Computed values

Within r2SCAN+rVV10, the W_4 cluster on α-cristobalite SiO₂(101) with 4.9 Si-CH₃ groups per nm² (lowest-energy structure found, unreacted with the surface) (remark: this method missed its lab check) is found to have an E_f/atom, referenced to the bulk metal of 4.69 eV, an average energy per atom needed to remove all atoms of the cluster from the surface to vacuum as free atoms of 3.66 eV and a ΔE of fission into supported clusters of size 2 and 2 of 5.66 eV.

the m-HfO₂(1̄11)-supported Co_4 cluster (bare support) (lowest-energy structure found, unreacted with the surface) was studied in rev-vdW-DF2 (remark: the same calculation in r2SCAN+rVV10 missed its lab check), where its E_f/atom, referenced to the bulk metal equals 1.91 eV, its average energy per atom needed to remove all atoms of the cluster from the surface to vacuum as free atoms equals 3.26 eV and its ΔE of fission into supported clusters of size 2 and 2 equals 2.22 eV.

Within r2SCAN+rVV10, Ni_5 on fully CH₃-terminated Si(111) (one CH₃ on each top Si atom) (lowest-energy structure found, unreacted with the surface) (remark: this method missed its lab check; may include a change of the surface itself; an atom lies within the surface; a larger cell may hold a lower, longer shape; the flat form isn't level) is found to have an E_f/atom, referenced to the bulk metal of 0.80 eV, an average energy per atom needed to remove all atoms of the cluster from the surface to vacuum as free atoms of 4.05 eV and a ΔE of fission into supported clusters of size 3 and 2 of 1.09 eV.

Within RPBE, the clean Ti-terminated TiN(111) surface with an adsorbed Rh_6 cluster (lowest-energy structure found, unreacted with the surface) (remark: the same calculation in r2SCAN+rVV10 missed its lab check; a larger cell may hold a lower, longer shape; the slab's magnetism may be an artefact) is found to have an E_f/atom, referenced to the bulk metal of -0.81 eV, an average energy per atom needed to remove all atoms of the cluster from the surface to vacuum as free atoms of 5.80 eV, a ΔE of fission into supported clusters of size 4 and 2 of -0.09 eV and a ΔE of fission into supported clusters of size 3 and 3 of -0.14 eV.

Within GGA-PBEsol, a 5-atom Ir cluster on a free monolayer of MoS2, with one top S in 16 missing (lowest form found, unreacted with the surface) (remark: the same calculation in r2SCAN+rVV10 missed its lab check; rests on an intact structure that is metastable against reacting with the surface) is found to have an E_f/atom, referenced to the bulk metal of 2.23 eV and an average energy per atom needed to remove all atoms of the cluster from the surface to vacuum as free atoms of 6.14 eV.